Sr3CaIrO6 in R-3c, P substituting for O, 1 in 24
functional: r²SCAN+D3(BJ)
remark: doubtful: it includes the strain energy of another functional's geometry
ΔE_sub: 5.09 eV

Sn2GeTe4 in #12
functional: HSE
atomic volume: 31.1 Å³/atom

Ta3NbMn2, (110) film, about 9 Å thick ({110} on the underlying cubic axes)
functional: r²SCAN
work function Φ: 4.57 eV

In5Ga2Sn4 in C2/m, Pb substituting for Sn (8-fold site), 1 in 12
functional: r²SCAN
a: 20.76 Å
unit-cell parameter b: 3.205 Å
lattice parameter c: 8.845 Å
mean distance between the dopant and its 8 nearest neighbours: 3.255 Å
per-atom volume change ΔV/V0: 0.522 %